Calculated properties

r2SCAN+rVV10 run on phosphosilicate glass (P/Si molar ratio 0.125, simulated as Si32P4O74), one NO molecule, transition state at the bottleneck of one cell, in a ring of 7 Si, 2 P and 9 O atoms, centered 1.5 Å from the nearest atom of the unperturbed glass, shortest contact N–O 2.16 Å (remark: the glass is a bond-switching model; the search can miss sites where the gas takes an electron or reacts) finished: harmonic wavenumber of the guest with the glass held still (highest mode) = 1870 cm-1, harmonic wavenumber of the guest with the glass held still (2nd highest mode) = 320 cm-1, harmonic wavenumber of the guest with the glass held still (3rd highest mode) = 270 cm-1, harmonic wavenumber of the guest with the glass held still (4th highest mode) = 200 cm-1, harmonic wavenumber of the guest with the glass held still (5th highest mode) = 160 cm-1
transition-state theory on RPBE with PBEsol's prefactor run on a single Ir adatom on Ru(10-10) (remark: the same calculation in r2SCAN+rVV10 missed its lab check on barriers; the slab's magnetism may be an artefact; the prefactor is assumed, and may be tenfold off) finished: rate per path of exchange with a surface atom (25 °C) = 2.1e-16 s⁻¹, rate per path of exchange with a surface atom (100 °C) = 1.2e-10 s⁻¹, rate per path of exchange with a surface atom (250 °C) = 0.00043 s⁻¹, rate per path of exchange with a surface atom (400 °C) = 1.8 s⁻¹
ωB97M-V without VV10//ωB97X-D3(BJ) run on gaseous SiCl3(SH), name: trichloro(sulfanyl)silane (remark: not checked against measurements) finished: mean static electronic polarizability = 12.7 Å³
ωB97X-D3(BJ) run on transition state of the gas-phase ligand exchange Ni(CH2CHCH2)Cp + AlH3 → NiHCp + AlH2(CH2CHCH2), elementary step 1/2, S = 1 spin surface finished: Ni-C distance (bond that the reaction breaks) = 2.36 Å, Ni-C Mayer bond order (bond that the reaction breaks) = 0.67, Al-H distance (bond that the reaction breaks) = 1.75 Å, Al-H Mayer bond order (bond that the reaction breaks) = 0.45, Ni-H distance (bond that the reaction forms) = 1.64 Å, Ni-H Mayer bond order (bond that the reaction forms) = 0.54
CCSD(T)//PBE0-D3(BJ) run on the gas-phase reaction Mo(C6H6)2 → Mo(C6H6) + C6H6 (remark: not checked against measurements) finished: bond dissociation enthalpy at 298 K = 364.7 kJ/mol
HISS run on interstitial H near the a-Al2O3/a-InGaZn4O7 interface, depth of 6.9 Å in amorphous InGaZn4O7 from interface 2, 1 O neighbor(s) in charge state +1, 1 In and 1 Zn neighbor(s) in charge state -1 (remark: one site in one model; shallow levels aren't counted; includes a wider rearrangement of the stack) finished: stable charge across the gap of amorphous InGaZn4O7 = 1 e
PBEsol ΔSCF on r2SCAN+rVV10 geometries run on Si(100)-(2×1) with two H atoms per dimer, one at each end, O atom (in O3Ru; bonded to Ru, and to 2 Si of the surface; one of 2 alike) of reacted RuO4 (split into O2Ru (on Si) and 2 × O (on Si)), θ = 0.85 nm⁻² (remark: not checked against measurements; other products may be lower) finished: core-level O 1s binding-energy shift (relative to O bonded to Ru in gaseous RuO4) = -3.09 eV
r2SCAN+rVV10 run on wurtzite Al0.67Sc0.33N(0001) capacitor with short-circuited Al(111) electrodes, 8 cation planes thick, ordered alloy with zigzag chains of the rarer cation, fcc Al strained to fit the film, abrupt single-domain model, with 1 N removed and 1 O added for each outermost cation at its top interface, polarized away from the top interface, at the interface that the polarization points away from (remark: not checked against measurements) finished: distance from the film's outermost cations to the electrode's first plane = 3.22 Å, buckling of the electrode's first plane = 0.09 Å, Bader charge of the nearer half of the electrode = -1.38 e/nm², mean Bader charge of the film's outermost O = -1.65 e, greatest height of the film's O beyond its outermost cations = 0.27 Å
r2SCAN meta-GGA run on amorphous multicomponent oxide with In, Ga and Zn cations in a mole ratio of 1:3:6, O atom (of a hydroxyl; neighbours Ga at 1.89 Å (which has 4 O), Zn at 2.00 Å (4 O); H at 0.969 Å; 0.97 Å from the defect) at interstitial H (charge +1; as a hydroxyl; nearest metals Ga at 2.4 Å, Zn at 2.4 Å, Ga at 2.6 Å, In at 2.9 Å and Ga at 3.1 Å) (remark: such values missed their lab check; a learned potential made the glass) finished: quadrupole coupling C_Q of ¹⁷O = -6.56 MHz, field-gradient asymmetry η = 0.70
r2SCAN-D4//ωB97X-D3(BJ) run on the product complex of the gas-phase ligand exchange SnCl4 + AlH3 → SnHCl3 + AlH2Cl, singlet (remark: not checked against measurements) finished: enthalpy at 298 K relative to the separated reactants = -145.0 kJ/mol
scalar-relativistic MP2 run on an isolated pair of neutral Mg and Cu atoms, lowest electronic state found, relative to the separate atoms (remark: not checked against measurements) finished: interaction energy (1.6 Å apart) = 3.733 eV, interaction energy (1.8 Å apart) = 1.050 eV, interaction energy (2 Å apart) = -0.220 eV, interaction energy (2.2 Å apart) = -0.731 eV
DFT (PBEsol) run on W (space group Im-3m), in shear on (110) along [1-11], other stresses relaxed (remark: not checked against measurements) finished: engineering shear strain at the peak stress = 17.5 %
HSE06-D3(BJ)//r2SCAN+rVV10 run on a-TiO2 (4.1 OH/nm²), reaction O-H* + Hf(MeCp)2Me(OMe) → O-Hf(MeCp)2Me* + MeOH (Hf(MeCp)2Me(OMe) = methoxo(methyl)bis(methylcyclopentadienyl)hafnium), 1.46 nm² surface unit cell (remark: r2SCAN+rVV10 missed its lab check on barriers; one patch of a glass that a learned potential made) finished: activation barrier (from the adsorbed state) = 0.48 eV, transition-state energy (relative to the separated reactants) = -1.32 eV
r2SCAN-D4//ωB97X-D3(BJ) run on the gas-phase dissociative electron attachment e⁻ + n-C5H12 → nBu + CH3⁻, parent molecule: pentane (remark: not checked against measurements) finished: thermochemical threshold energy at 0 K = 3.52 eV
r2SCAN ΔSCF run on baddeleyite (zirconium(IV) oxide), Sb_Zr center, charge +1, atom: O with 1 Sb at 2.03 Å and 3 Zr at 2.26 to 2.45 Å, 2.0 Å from the defect (remark: such values missed their lab check) finished: core-level O 1s binding-energy shift (relative to the same site in the perfect crystal) = 0.63 eV, core-level O 1s binding-energy shift (relative to the mean over O's sites in the perfect crystal) = 0.85 eV, initial-state part of the O 1s shift (relative to the same site in the perfect crystal) = 0.77 eV, final-state (screening) part of the O 1s shift (relative to the same site in the perfect crystal) = -0.14 eV
optB88-vdW on rev-vdW-DF2 geometries run on pristine Cu(100), ordered monolayer of the phosphonic acid C4H11O3P (R-PO(OH)2 → RPO3H* + ½ H2, R = butyl), Γ = 4.51 molecules nm⁻², 2/cell (remark: not checked against measurements) finished: reaction energy per molecule (from the uncoated surface and the gas, negative if favourable) = -2.25 eV